Simulation summary

hybrid DFT (HSE06) predicts that Se substituting for O (2-fold site) in MgVO3 [Cmcm] (1 in 18) has an a-axis lattice constant of 5.251 Å, a b lattice parameter of 10.41 Å, a unit cell dimension c of 5.202 Å, an average nearest-neighbor distance at the doped site of 2.187 Å and a relative change in volume per atom of 2.861 %.